Calculated properties

According to HSE06, Cu1 Ru2 Y3 (No. 123) (remark: doubtful: it includes the strain energy of another functional's geometry) has a formation energy of -0.43 eV atom⁻¹.
According to PBEsol, As3 N4 O4 Sb1 (No. 1) has a formation energy of -0.14 eV atom⁻¹.
At the PET-OMat-S (machine-learned potential) level, Pb1 S8 Sn3 (No. 148) shows a formation energy of -0.22 eV atom⁻¹.
At the MACE-MPA-0 (machine-learned potential) level, Hf3Fe2CoPt6 (C2/m) shows a formation energy of -0.80 eV atom⁻¹.
At the r²SCAN-L level, Se1 Zr1 (No. 186) shows a formation energy of -0.92 eV atom⁻¹.
According to r²SCAN+rVV10, Ni2 Ta1 Ti3 (No. 42) has a formation energy of -0.26 eV atom⁻¹.
At the SevenNet-0+D3(BJ) (machine-learned potential) level, Br1 O1 P1 (No. 129) shows a formation energy of -0.62 eV atom⁻¹.
At the AM05 level, Nb3 O12 Ta3 Zr2 (No. 1) (remark: doubtful: it includes the strain energy of another functional's geometry) shows a formation energy of -2.71 eV atom⁻¹.
At the PBEsol level, Cu1 In1 La4 (No. 123) shows a formation energy of -0.16 eV atom⁻¹.
At the HSE06 level, WO3 (P21/c) shows a formation energy of -2.12 eV atom⁻¹. In the lab, WO3 (phase not stated) shows a formation enthalpy of -836.8 kJ/mol (298 K, nonstoichiometric compound).
At the LDA level, Ag1 F6 Ti1 (No. 2) (remark: doubtful: it includes the strain energy of another functional's geometry) shows a formation energy of -2.67 eV atom⁻¹.
At the rev-vdW-DF2 level, C1 N2 Ti4 (No. 139) shows a formation energy of -1.49 eV atom⁻¹.
At the HSE06 level, B4 Mo3 Ti1 (No. 25) shows a formation energy of -0.73 eV atom⁻¹.
According to PET-OMat-S (machine-learned potential), Ag1 Lu1 Zn2 (No. 225) has a formation energy of -0.25 eV atom⁻¹.
At the r²SCAN+rVV10 level, Cd4 S5 Te2 Zn3 (No. 160) shows a formation energy of -0.71 eV atom⁻¹.
At the PET-OMat-S (machine-learned potential) level, Ir4 Mg3 Zr1 (No. 229) shows a formation energy of -0.53 eV atom⁻¹.